1. V_O with 2 added F near the a-HfO₂/a-InGa₃Zn₂O₈ interface, 6.3 angstroms inside the InGa₃Zn₂O₈ (amorphous) from interface 1: r2SCAN (remark: one site in one model; a nearby site is lower; a lower state of another sort isn't counted; a lower structure may be missing; not checked against measurements) binding energy (positive if bound) relative to 2 separate atoms of interstitial F 5.4 Å into the amorphous InGa3Zn2O8 (Fermi level at the VBM of amorphous InGa3Zn2O8) 0.40 eV, binding energy (positive if bound) relative to 2 separate atoms of interstitial F 5.4 Å into the amorphous InGa3Zn2O8 (Fermi level at mid-gap of amorphous InGa3Zn2O8) 3.27 eV